We ran r2SCAN meta-GGA on the (010) face of triclinic Ti4Ir3 intermetallic in P-1 (11.5 Å film) and found that its average distance from each atom to its closest neighbor is 2.559 Å, its film thickness (nucleus to nucleus) is 10.58 Å and its shortest interatomic contact is 2.453 Å.
We ran r2SCAN meta-GGA on a neutral tin vacancy (V_Sn) in trigonal La3Rh2PtSn3 intermetallic in P31m (27-atom cell, from the pure elements) and found that its E_form is 2.16 eV.
We ran PET-OMat-S (machine-learned potential) on tungsten incorporated on the niobium sublattice (W_Nb) in A15 Nb3Pt in Pm-3n (1 in 24) and found that its ΔE_sub is 0.57 eV.
We ran PBEsol+DMFT on the (11-20) surface of NaPdO6I in P312 (5.1 Å film) and found that its largest persistent d-electron local moment in the paramagnet is 0.028 Bohr magnetons and its largest equal-time local magnetic moment of any d shell is 1.033 Bohr magnetons.
When tetragonal ScHfRuCo intermetallic in P4mm is calculated with HSE06 hybrid DFT, the N(E) within ~0.2 eV of EF is 0.311 states/eV per atom and the spin polarisation in the vicinity of the Fermi level is 38.15 %.
We ran r2SCAN meta-GGA on ruthenium incorporated on the iron sublattice (Ru_Fe) (site 2 of 2) in 6H-BaFeO3 in P63/mmc (1 in 6) and found that its lattice parameter a is 5.653 Å, its unit cell dimension c is 13.80 Å, its average nearest-neighbor distance at the 6-coordinate dopant site is 1.962 Å and its change in cell volume per atom is 1.962 %.
When NaCa3Bi2H in Immm is calculated with DFT-LDA, the calculated band gap is 0.86 eV.
When the (001) surface of Cu6Zn5Ge in P2/m (12.7 Å film) is calculated with HSE06 hybrid DFT, the N(E) within ~0.2 eV of EF is 0.223 states/eV per atom.
We ran GGA-PBEsol on the (001) face of tetragonal C2 N1 Zr6 in P42/mnm (10.0 Å film) and found that its surface energy σ is 2.68 J/m².
We ran GGA-PBEsol on a neutral aluminum vacancy (Vac_Al) in rhombohedral Zr2VAl3 intermetallic in R-3m (24-atom cell) and found that its N(E) within ~0.4 eV of EF is 0.944 states/eV per atom.
We ran optB88-vdW on a 2D slab of monoclinic iridium tin sulfide IrSnS4 in P2/m (1 layer) (remark: doubtful: it includes the strain energy of another functional's geometry) and found that its formation enthalpy is -0.38 eV atom⁻¹.
When the (110) surface of Ca2LaCu in P4mm (5.1 Å film) is calculated with r²SCAN+SOC (remark: doubtful: it includes the strain energy of another functional's geometry), the surface energy σ is 0.58 J/m².
When aluminum incorporated on the germanium sublattice (Al_Ge) (site 6 of 6) in monoclinic C1 Ge11 in C2 (1 in 22) is calculated with HSE06 hybrid DFT (remark: doubtful: it includes the strain energy of another functional's geometry), the ΔE_sub is -0.19 eV.
We ran r2SCAN meta-GGA on the (001) face of monoclinic O4 Sc4 Se4 Ti1 in C2/m (16.2 Å film) and found that its WF is 5.08 eV.
When Al2PAs in P3m1 is calculated with HISS, the calculated widest DOS gap near the Fermi level EF is 2.639 eV and the calculated electronic gap between occupied and empty levels is 2.639 eV.
When the (100) face of tetragonal Be4B (tetraberyllium boride) in P4/nmm (10.0 Å film) is calculated with r²SCAN+D3(BJ), the surface energy σ is 2.50 J/m².
We ran r2SCAN meta-GGA on orthorhombic Mg3RhAg intermetallic in Cmcm and found that its N(E) within ~0.4 eV of EF is 0.370 states/eV per atom.
We ran r2SCAN meta-GGA on a neutral hafnium vacancy (V_Hf) in tetragonal Hf2Pt9Ga intermetallic in P4/mmm (24-atom cell, from the pure elements) and found that its E_form is 5.59 eV.
We ran DFT-LDA on the (001) surface of Fe2Al in I41/amd (22.3 Å film) and found that its WF is 4.41 eV.
We ran r2SCAN meta-GGA on Sb substituting for Si in Sr3SiO5 in P4/ncc (1 in 4) and found that its lattice parameter a is 7.009 Å, its unit cell dimension c is 11.06 Å, its average nearest-neighbor distance at the 4-coordinate dopant site is 1.943 Å and its change in cell volume per atom is 3.982 %.
When Hg substituting for Al (site 3 of 4) in GaAl2N2As in P3m1 (1 in 16) is calculated with r2SCAN meta-GGA, the lattice parameter a is 3.382 Å, the unit cell dimension c is 17.16 Å, the average nearest-neighbor distance at the 4-coordinate dopant site is 2.274 Å and the change in cell volume per atom is 1.722 %.
When cubic RuCuZn2 intermetallic in Fm-3m is calculated with PET-OMat-S (machine-learned potential) (remark: without LO-TO splitting), the maximum zone-center phonon frequency (no LO-TO splitting) is 217 1/cm.
We ran HSE06 hybrid DFT on triclinic S1 Se10 Te1 Zr6 in P1 (remark: doubtful: it includes the strain energy of another functional's geometry) and found that its enthalpy of mixing ΔH_mix from the Cm end members Zr3SSe5 and Zr3TeSe5 is 1.057 meV/atom.
We ran r2SCAN meta-GGA on LaAg9Zn3 in P-1 and found that its lattice parameter a is 5.270 Å, its b-axis length is 7.051 Å and its unit cell dimension c is 7.204 Å.
We ran WC on the (101) face of tetragonal SrCa2Au3 intermetallic in P4/mmm (3.4 Å film) and found that its calculated band gap is 0.00 eV.
We ran GGA-PBEsol on the (10-10) face of hexagonal CaAg2In intermetallic in P63/mmc (4.1 Å film) and found that its surface energy σ is 1.02 J/m².
When the (10-10) face of rhombohedral W2Co3Ni3 intermetallic in R32 (7.7 Å film) is calculated with GGA-PBEsol, the WF is 4.82 eV.
When a neutral strontium vacancy (V_Sr) in monoclinic Ge1 Se3 Sr1 in C2/m (30-atom cell, from the pure elements) is calculated with SevenNet-l3i5 (machine-learned potential), the E_form is 4.67 eV.
When the (11-20) face of trigonal Al3 B1 N2 P2 in P3m1 (8.2 Å film) is calculated with rev-vdW-DF2, the CBM depth below vacuum is 3.93 eV.
When orthorhombic ruthenium iridium oxide RuIrO4 in Cmmm is calculated with r²SCAN+D3(BJ)-ATM, the N(E) within ~0.4 eV of EF is 0.453 states/eV per atom.
When oxygen incorporated on the nitrogen sublattice (O_N) (site 2 of 4) in orthorhombic scandium indium nitride Sc5InN6 in Pmmm (1 in 12) is calculated with HSE06 hybrid DFT, the calculated electronic gap between occupied and empty levels is 0.000 eV.
When the (100) face of tetragonal Ni3In intermetallic in I4/mmm (5.7 Å film) is calculated with r2SCAN meta-GGA (remark: doubtful: it includes the strain energy of another functional's geometry), the surface energy σ is 1.82 J/m².